r²SCAN+rVV10//rev-vdW-DF2 predicts that decomposition of adsorbed C₂H₅ to adsorbed CH₃ and adsorbed CH₂ on the Cu(111) surface (remark: the same calculation in rev-vdW-DF2 missed its lab check) has an intrinsic activation energy of the surface step, from the adsorbed reactant of 1.52 eV.